formula & space group & system & method & b* component in CIE L*a*b* color space & C* & integrated solar absorptance A$_{sol}$ of an optically flat surface [%] & light transmittance τ$_{v}$ of a layer of thickness 10 nm under daylight illumination [%] & width of the energy window where the principal components of Re ε differ in sign [eV] & ΔR between polarizations at 633 nm [points] \\
\hline
triclinic Tl$_{13}$Sb$_{5}$O$_{2}$ & No. 2 & wavelength: 633, thickness: 10 & r²SCAN+rVV10 & -3 & 3 & 39 & 15 & 0.00 & 8 \\